MgPt₃O₆ (space group #65) by r²SCAN => orientationally averaged coefficient of linear thermal expansion αL at 300 K from fully quasiharmonic r²SCAN calculations 6.0 10⁻⁶/K, degree of cancellation of the positive thermal expansivity contribution by negative-γ phonon modes at T = 300 K (r2SCAN meta-GGA) 0.00 %, ratio of lattice thermal conductivity to coefficient of linear thermal expansion at 300 K (r2SCAN) 5.29 MW/m
InGaTeSe (space group #160), temperature: 300 by Boltzmann equation in r2SCAN+rVV10 => average lattice thermal conductivity at 300 K from the Boltzmann transport equation with r2SCAN 8.22 W/(m·K), worst-direction phonon thermal conductivity kph at 300 K (Boltzmann transport, r2SCAN) 1.46 W/(m·K), ratio of κL in the most conductive direction to that in the least conductive at 300 K (Boltzmann transport, r²SCAN) 7.97, average phonon linewidth-to-frequency ratio at 300 K from the Boltzmann transport equation with r2SCAN 0.84 %, fractional contribution of intermode tunnelling to κph at T = 300 K from the phonon Boltzmann equation in r2SCAN 0.33 %
TiNb2 (space group P-3m1), spin-orbit: if heavy by isotropic Eliashberg theory in r2SCAN => r2SCAN-based isotropic Migdal–Eliashberg critical temperature corrected for spin-orbit interaction where applicable 17.5 K
NaHg₈ (space group #139) by r²SCAN => formation energy -0.11 eV atom⁻¹
CaCo₂B₂ (space group #70) by r²SCAN => formation energy -0.31 eV atom⁻¹
Cs₃TaSb₈ (space group #5), (111) facet by r2SCAN+rVV10 => surface energy per unit area 0.19 J/m2
Bi₂FeGaO₆ (space group #1) by r2SCAN+U => largest site-resolved magnetic moment 3.77 μB, net magnetization 0.00 T, FM stabilisation energy against the most favourable competing order -78 meV per magnetic atom
Be₂Sn₂AsP₃ (space group #5) by r²SCAN => density 4.29 g/cm^3, energy relative to competing phases 6 meV per atom, E_coh 3.67 eV atom⁻¹